crystal, symmetry, case, theory, real part of the refractive index at 157 nm (provided the direct gap exceeds the photon energy), optical birefringence at λ = 157 nm (provided ħω is below the direct bandgap)
KH₄ClF₄, C2, "gap: G0W0, wavelength: 157, thickness: 500", "r²SCAN+rVV10 with independent particles and G0W0's gap, at 157 nm", 1.48, 0.105